crystal, symmetry, functional, calculated min. direct gap [eV]
HfThCl8, I-4m2, HSE06, 4.698
HfTi2Pt4Bi4, I-42m, HSE06, 1.302